Task: estimate the r²SCAN result for interstitial F in LiTaO2 (space group P63/mmc) (remark: may include the filling of a band).
Answer: interstitial fluorine binding energy -0.06 eV